compound; symmetry; functional; result
C2H2KN5O2; P21/c; r²SCAN+rVV10; electron mass (along b) 8.2 m_e
rhombohedral LaPd4In3; R-3m; r2SCAN; "plasma frequency 5.32 eV; rms Fermi velocity 6.70 ×10⁵ m/s; resistivity times mean free path 12.4 ×10⁻¹⁶ Ω m²; lowest plasma frequency 3.85 eV; highest plasma frequency 5.92 eV; resistivity times mean free path along best axis 10.0 ×10⁻¹⁶ Ω m²"
Ti6VIn; R-3m; r2SCAN; "quadrupole coupling size (In) 8.26 MHz; highest NQR line (In) 1.38 MHz"
Hf9Re4Fe; P63/mmc; r2SCAN; sizes of spin moments (with spin-orbit coupling, Fe) 0.32 μB